When Li2TaOsO6 [R3, No. 146] (under biaxial strain of +1.2% in the (0001) plane) is calculated with PET-OMat-S (machine-learned potential), the atomic volume is 10.7 Å3/atom.
When CoNi3B2 [Fmm2, No. 42] is calculated with SevenNet-l3i5 (machine-learned potential), the atomic volume is 8.7 Å3/atom.